The (001) facet of monoclinic Ti$_{12}$GeW$_2$O$_{32}$ (space group C2) was studied in band alignment in G0W0 (on r²SCAN's bands), where its G₀W₀ ionisation potential (IP) equals 9.69 eV and its G0W0 electron affinity of the most stable surface equals 7.19 eV.
Within band alignment in G0W0 (on r²SCAN's bands), the (001) facet of monoclinic MgLiCs$_2$AsSe (space group C2/m) is found to have a G₀W₀ ionisation potential (IP) of 2.50 eV and a G0W0 electron affinity of the most stable surface of -0.33 eV.
Within band alignment in G0W0 (on r²SCAN's bands), the (010) facet of triclinic Mo$_2$W$_8$V$_2$O$_{35}$ (space group P-1) (remark: a learned potential puts a cut that couldn't be used 0.38 J/m² lower) is found to have a G₀W₀ ionisation potential (IP) of 8.66 eV and a G0W0 electron affinity of the most stable surface of 5.94 eV.
Within band alignment in G0W0 (on r²SCAN's bands), the (100) surface of Ga6SbIO14F2 (space group Imm2) is found to have a G₀W₀ ionisation potential (IP) of 9.51 eV and a G0W0 electron affinity of the most stable surface of 6.88 eV.
Within band alignment in G0W0 (on r²SCAN's bands), the (111) surface of CsRbTe (space group F-43m) (remark: from the mean of two faces 0.5 eV apart) is found to have a G₀W₀ ionisation potential (IP) of 4.55 eV and a G0W0 electron affinity of the most stable surface of 1.01 eV.
The (110) surface of AlBO3 (space group C2/c) was studied in band alignment in G0W0 (on r²SCAN's bands), where its G₀W₀ ionisation potential (IP) equals 9.44 eV and its depth of the G0W0 quasiparticle conduction band edge below the vacuum level equals -0.78 eV.
Within band alignment in G0W0 (on r²SCAN's bands), the (110) facet of tetragonal SnScBiO$_6$ (space group P4$_2$nm) is found to have a G₀W₀ ionisation potential (IP) of 9.00 eV and a G0W0 electron affinity of the most stable surface of 6.37 eV.
Within band alignment in G0W0 (on r²SCAN's bands), the (100) facet of orthorhombic AlNaCs$_2$As$_2$ (space group Ibam) (remark: a learned potential puts a cut that couldn't be used 0.08 J/m² lower) is found to have a G₀W₀ ionisation potential (IP) of 3.33 eV and a depth of the G0W0 quasiparticle conduction band edge below the vacuum level of 0.80 eV.
Within band alignment in G0W0 (on r²SCAN's bands), the (10-10) surface of InClF2 (space group P3221) (remark: from the mean of two faces 0.4 eV apart) is found to have a G₀W₀ ionisation potential (IP) of 11.18 eV and a G0W0 electron affinity of the most stable surface of 5.57 eV.
The (001) facet of monoclinic MoBi$_6$O$_9$Cl$_6$ (space group C2/m) was studied in band alignment in G0W0 (on r²SCAN's bands), where its G₀W₀ ionisation potential (IP) equals 9.04 eV and its G0W0 electron affinity of the most stable surface equals 6.83 eV.
Within band alignment in G0W0 (on r²SCAN's bands), the (001) surface of Cd4(OH)S3Cl (space group P21/m) is found to have a G₀W₀ ionisation potential (IP) of 8.21 eV and a G0W0 electron affinity of the most stable surface of 5.48 eV.
The (001) facet of monoclinic InBiSr$_2$O$_6$ (space group P2$_1$/c) (against: water) was studied in band alignment in G0W0 (on r²SCAN's bands) (remark: from the mean of two faces 1.6 eV apart; about 1.5 eV more on a face of like energy), where its G₀W₀ ionisation potential (IP) equals 6.53 eV, its depth of the G0W0 quasiparticle conduction band edge below the vacuum level equals 3.94 eV and its O₂/H₂O redox energy at pH 7 relative to the G0W0 quasiparticle VBM equals 1.28 eV.
The (0001) facet of trigonal NdCa$_2$N$_2$Cl (space group P-3m1) was studied in band alignment in G0W0 (on r²SCAN's bands) (remark: about 1.7 eV less on a face of like energy; 4f levels left out), where its G₀W₀ ionisation potential (IP) equals 5.81 eV and its G0W0 electron affinity of the most stable surface equals 3.33 eV.
Within band alignment in G0W0 (on r²SCAN's bands), the (010) surface of Cs2LiAlAs2 (space group Cmce) is found to have a G₀W₀ ionisation potential (IP) of 2.24 eV and a G0W0 electron affinity of the most stable surface of -0.15 eV.
Within band alignment in G0W0 (on r²SCAN's bands), the (112) facet of orthorhombic InAsO$_4$ (space group Cmcm) is found to have a G₀W₀ ionisation potential (IP) of 9.47 eV and a G0W0 electron affinity of the most stable surface of 5.11 eV.
The (210) facet of orthorhombic MgB$_4$ (space group Pnma) was studied in band alignment in G0W0 (on r²SCAN's bands) (remark: about 1.6 eV less on a face of like energy), where its G₀W₀ ionisation potential (IP) equals 4.31 eV and its depth of the G0W0 quasiparticle conduction band edge below the vacuum level equals 3.52 eV.
The (001) facet of monoclinic AlZnLa$_3$SeS$_6$ (space group P2$_1$) was studied in band alignment in G0W0 (on r²SCAN's bands), where its G₀W₀ ionisation potential (IP) equals 6.58 eV, its depth of the G0W0 quasiparticle conduction band edge below the vacuum level equals 2.95 eV, its G0W0 driving force for photocatalytic hydrogen evolution at pH 7 equals 1.08 eV, its O₂/H₂O redox energy at pH 7 relative to the G0W0 quasiparticle VBM equals 1.32 eV and its G₀W₀ minimum band-edge margin for overall water splitting at neutral pH on the lowest-energy surface equals 1.08 eV.
The (102) facet of tetragonal GaInNa$_2$Ge$_4$N$_8$ (space group P-4) was studied in band alignment in G0W0 (on r²SCAN's bands), where its G₀W₀ ionisation potential (IP) equals 6.73 eV, its depth of the G0W0 quasiparticle conduction band edge below the vacuum level equals 3.76 eV, its G0W0 driving force for photocatalytic hydrogen evolution at pH 7 equals 0.27 eV, its O₂/H₂O redox energy at pH 7 relative to the G0W0 quasiparticle VBM equals 1.47 eV and its G₀W₀ minimum band-edge margin for overall water splitting at neutral pH on the lowest-energy surface equals 0.27 eV.
The (0001) facet of trigonal SrBa$_2$Cs$_2$O$_4$ (space group P-3m1) was studied in band alignment in G0W0 (on r²SCAN's bands), where its G₀W₀ ionisation potential (IP) equals 2.76 eV and its G0W0 electron affinity of the most stable surface equals -0.29 eV.
Within G₀W₀@r²SCAN, with the vacuum from r²SCAN, the (101) facet of monoclinic LuRb$_3$H$_6$ (space group P2$_1$/c) is found to have a G₀W₀ ionisation potential (IP) of 5.86 eV and a depth of the G0W0 quasiparticle conduction band edge below the vacuum level of -0.01 eV.
The (110) facet of orthorhombic PtBr$_2$F$_2$ (space group Cmmm) was studied in band alignment in G0W0 (on r²SCAN's bands), where its G₀W₀ ionisation potential (IP) equals 8.12 eV and its G0W0 electron affinity of the most stable surface equals 6.19 eV.
Within band alignment in G0W0 (on r²SCAN's bands), the (100) facet of rock salt ScN (space group Fm-3m) is found to have a G₀W₀ ionisation potential (IP) of 4.37 eV and a G0W0 electron affinity of the most stable surface of 3.29 eV.
Within band alignment in G0W0 (on r²SCAN's bands), the (0001) facet of rhombohedral ZnSnB$_2$O$_6$ (space group R-3) (remark: about 1.6 eV more on a face of like energy) is found to have a G₀W₀ ionisation potential (IP) of 8.43 eV and a G0W0 electron affinity of the most stable surface of 2.31 eV.
The (010) facet of orthorhombic HgF$_2$·H$_2$O (space group Pcca) was studied in band alignment in G0W0 (on r²SCAN's bands), where its G₀W₀ ionisation potential (IP) equals 10.56 eV and its G0W0 electron affinity of the most stable surface equals 6.77 eV.